Computed values

Cs3NbO4 (Imm2)
functional: mBJ
remark: doubtful
hole conductivity effective mass (directional harmonic mean): 7.321 m_0

C15H10O2 (P-1)
functional: r²SCAN-L
hole conductivity effective mass (directional harmonic mean): 2.466 m_0

C20H10N2 (P-1)
functional: rVV10
hole conductivity effective mass (directional harmonic mean): 3.087 m_0

Ce2HfO6 (P-3m1)
functional: optB86b-vdW
hole conductivity effective mass (directional harmonic mean): 1.883 m_0

Cd2HgTe4Zn (Cm), under +3% shear between [001] and [010]
functional: r²SCAN
hole conductivity effective mass (directional harmonic mean): 0.161 m_0
energy difference ΔE with respect to the unstrained lattice: 1.699 meV atom⁻¹
stress in shear: 0.540 GPa

Ga2Al2NP3 (P3m1)
functional: r²SCAN
hole conductivity effective mass (directional harmonic mean): 0.342 m_0

Ca2GeSb2 (Cmc21)
functional: AK13
hole conductivity effective mass (directional harmonic mean): 0.349 m_0

ZnI2, sheet
functional: r²SCAN
hole conductivity effective mass (directional harmonic mean): 0.468 m_0

C2H8IN (C2/m), under an applied pressure of 3 GPa
functional: rVV10
remark: doubtful
hole conductivity effective mass (directional harmonic mean): 2.694 m_0

C8H5ClN4 (P-1), biaxially strained by +0.5% in the (001) plane
functional: rVV10
hole conductivity effective mass (directional harmonic mean): 2.096 m_0
energy difference ΔE with respect to the unstrained lattice: 0.071 meV atom⁻¹
mean biaxial stress (tension positive): 0.190 GPa

As2BaGeSr (P21)
functional: r²SCAN
hole conductivity effective mass (directional harmonic mean): 0.771 m_0

LaInGeN2O2 (P3m1)
functional: MS-PBEl
hole conductivity effective mass (directional harmonic mean): 1.533 m_0

Al2BaO6Zr (P4/mmm)
functional: TASK
hole conductivity effective mass (directional harmonic mean): 1.874 m_0

ZnTlN3O6 (R3), on the lattice of CdTlN3O6
functional: HSE06
remark: doubtful
hole conductivity effective mass (directional harmonic mean): 1.592 m_0

C10H6O6 (C2/c), at 4.5 GPa
functional: r²SCAN+rVV10
hole conductivity effective mass (directional harmonic mean): 1.612 m_0

ZnN6 (C2), -1% biaxial strain in the (001) plane
functional: PBEsol
hole conductivity effective mass (directional harmonic mean): 1.700 m_0
energy difference ΔE with respect to the unstrained lattice: 0.658 meV atom⁻¹
mean biaxial stress (tension positive): -0.481 GPa

C30H20 (P-1), under an applied pressure of 1 GPa
functional: LDA
remark: doubtful
hole conductivity effective mass (directional harmonic mean): 6.842 m_0

ClF4NO (I4cm), under an applied pressure of 1 GPa
functional: rev-vdW-DF2
remark: doubtful
hole conductivity effective mass (directional harmonic mean): 5.771 m_0

C4Cl3CoO4Sn (R3)
functional: rVV10
remark: doubtful
hole conductivity effective mass (directional harmonic mean): 7.387 m_0

GeInO3 (P-31m)
functional: r²SCAN
hole conductivity effective mass (directional harmonic mean): 0.849 m_0
Voigt–Reuss–Hill shear modulus: 48.64 GPa
E_Hill: 127.9 GPa
c11: 223.9 GPa
c12: 90.52 GPa

As2Ba3S8 (P-3m1)
functional: HLE16
remark: doubtful
hole conductivity effective mass (directional harmonic mean): 0.990 m_0

BiBrCaTe2 (C2/m)
functional: PBEsol
hole conductivity effective mass (directional harmonic mean): 1.532 m_0

La2NiCdO6 (R-3)
functional: rSCAN
hole conductivity effective mass (directional harmonic mean): 1.820 m_0

CdHg2ZnS4 (Ama2)
functional: PBEsol
remark: doubtful: the gap is so narrow that the bands may be inverted
hole conductivity effective mass (directional harmonic mean): 0.115 m_0

C16H12O2 (P21)
functional: r²SCAN+D3(BJ)
remark: doubtful
hole conductivity effective mass (directional harmonic mean): 3.329 m_0

BiO6Sr2Ta (Fm-3m)
functional: vdW-DF-cx
hole conductivity effective mass (directional harmonic mean): 0.351 m_0

O6Si2Sn (C222), biaxially strained by -2.4% in the (001) plane
functional: rev-vdW-DF2
hole conductivity effective mass (directional harmonic mean): 1.807 m_0

BaHfO8P2 (P-3m1)
functional: LDA
remark: doubtful
hole conductivity effective mass (directional harmonic mean): 2.495 m_0

As4K8Li3Na (Imm2)
functional: PBEsol
hole conductivity effective mass (directional harmonic mean): 0.685 m_0

CaINSr (P63mc)
functional: r²SCAN
remark: doubtful
hole conductivity effective mass (directional harmonic mean): 5.462 m_0

BaMgO2 (P4/nmm)
functional: r²SCAN
remark: doubtful
hole conductivity effective mass (directional harmonic mean): 1.458 m_0

Ga2InN5Sc2 (R3m)
functional: r²SCAN
hole conductivity effective mass (directional harmonic mean): 0.506 m_0